Simulation summary

According to r²SCAN, Al<sub>2</sub>MnSi (P6<sub>3</sub>/mmc) has a shear modulus of elasticity of 85 GPa and a modulus of elasticity of 210 GPa.
According to r2SCAN+D4, Bi<sub>4</sub>SiTe<sub>7</sub> (P-3m1) has a mass per unit volume of 7.22 g cm⁻³ and a decomposition energy ΔE<sub>d</sub> (compound minus competing phases) of 79 meV atom⁻¹.